Simulation summary

Calculations on the dissociation of adsorbed CNH₂ into adsorbed CNH and H on Ni/Si-terminated NiSi(010) (b < a < c setting) with optB88-vdW//rev-vdW-DF2 (remark: the same calculation in rev-vdW-DF2 missed its lab check) yield an activation energy from the adsorbed reactant of 1.11 eV.

With DFT-r2SCAN, we obtain for an O atom (bonded to 2 In and 1 Ga; 3.58 Å from the defect) at an O vacancy holding one H (charge +1; as H on metal; the missing O was bonded to 1 In and 3 Ga; nearest metals Ga at 2.0 Å, In at 2.3 Å, Ga at 2.4 Å, Ga at 2.9 Å and In at 3.6 Å) in amorphous InGaO_x (In/Ga = 1/5) (remark: not checked against measurements; a learned potential made the glass; without the cell's charged background, about 0.2 eV higher per unit of positive charge; with the core hole its sign may differ) an initial-state O 1s core-level binding energy shift relative to the O average in the defect-free film of -0.25 eV and an O 1s BE shift (initial state only, same atom, defective minus pristine) of 0.06 eV.

With optB88-vdW//rev-vdW-DF2, we obtain for an adlayer of atomic Al on Al-terminated Al3Ta(110) (1.4 nm² cell) (remark: not checked against measurements) a mean formation energy per adsorbate at 0.7 per nm², against Al(s) of 0.22 eV and a mean formation energy per adsorbate at 17.2 per nm², against Al(s) of -0.03 eV.

With LAK ΔSCF on r²SCAN geometries, we obtain for a Ta atom (bonded to 2 O at 2.01 to 2.05 Å and 5 N at 2.22 to 2.26 Å; in the electrode's outer plane) in a stack of amorphous HfO₂ capacitor with TaN(001) electrodes and 4.8 excess O atoms per nm² (remark: atoms' shifts narrowly missed their lab check; one small model of the interface; the stack has a lower, rebuilt form) a Ta 4f core-level shift relative to the free TaF₅ molecule (solid BE from EF, molecular BE from E_vac) of -10.48 eV and a Ta 4f binding energy shift relative to the average peak position in the electrode interior of 1.30 eV.

With PBE0-D3(BJ)//ωB97X-D3(BJ), we obtain for gaseous AsOI (name: iodooxoarsenic) (remark: not checked against measurements; probably a little low, as the bonds to iodine come out too short) a vertical first electron affinity of 1.73 eV and a VDE of the anion of 2.16 eV.

With transition-state theory on ωB97M-V//r²SCAN+rVV10, we obtain for the reaction O-[C3H9Si]* + Ru(dmpd)2 → O-Ru(dmpd)* + [C3H9Si]dmpd (Ru(dmpd)2 = bis(2,4-dimethylpentadienyl)ruthenium) at a full inhibitor layer of (dimethylamino)trimethylsilane (bound by SiMe3(NMe2) + H* → SiC3H9* + C2H7N; 0.7 per nm²) on methyl-terminated amorphous SiO₂ with residual OH (2.8 Si-CH₃ and 1.4 OH per nm²), a model of SiOCH (at a gas pressure of 10 Pa, in a 1.45 nm² simulation cell) (remark: not checked against measurements; from a constrained structure, not a true saddle; one patch of a glass that a learned potential made; the final products' energy is unknown; the slab may have a lower form; with estimated vibrations) a log10 of the net rate per site in s⁻¹ at 150 °C, for this reaction in the absence of competing ones of -28.0, a log10 of the net rate per site in s⁻¹ at 250 °C, for this reaction in the absence of competing ones of -22.8 and a log10 of the net rate per site in s⁻¹ at 350 °C, for this reaction in the absence of competing ones of -19.3.

Calculations on a two-atom system of uncharged Ca and Os in free space (lowest electronic state found, head-on collision, vs. center-of-mass energy) with scalar-relativistic ωB97M-V (remark: not checked against measurements; lacks spin-orbit coupling, which matters here) yield an internuclear separation at closest approach for E = 1 eV of 1.896 Å, an internuclear separation at closest approach for E = 3 eV of 1.733 Å, an internuclear separation at closest approach for E = 10 eV of 1.524 Å, an internuclear separation at closest approach for E = 30 eV of 1.315 Å and an internuclear separation at closest approach for E = 100 eV of 1.066 Å.

With r²SCAN+rVV10, we obtain for polar orthorhombic (Pca21) ZrO2 with Mg on 3.12% of the cation sites and compensating vacancies on 1.56% of the O sites (clamped to the polar phase's (001) plane at +1% biaxial strain, in its own lowest orientation, one quasi-random Zr31MgO63 cell) (remark: not checked against measurements) a smallest of the three pseudocubic lattice parameters of 5.035 Å, a length of the middle pseudocubic axis of 5.109 Å and a longest edge of the pseudocubic cell of 5.314 Å.